Computed values

Compound  Space group  Method  Formation energy [eV per atom]
NaTa7Sn2C6  P-3m1  DFT (r2SCAN)  -0.56
AgAl2F7  P-1  DFT (r2SCAN)  -3.29
In2GaAlO6  P-1  DFT (r2SCAN)  -2.26
TaNbIr  Cmmm  DFT (r2SCAN)  -0.58
Ti2Mo2Al  R-3m  DFT (r2SCAN)  -0.18
Nb2FeAl3  Cmcm  DFT (r2SCAN)  -0.42
CsHf11Bi3  P-3m1  r2SCAN+rVV10  -0.17
Cs2Ir3Sb3  P6_3/mcm  r2SCAN+rVV10  -0.11